First-principles data

| compound | space group | theory | structural energy difference relative to the P21/m form [meV atom⁻¹] |
|---|---|---|---|
| orthorhombic BiAgRbCs | Ama2, orthorhombic | MS0 | 5.31 |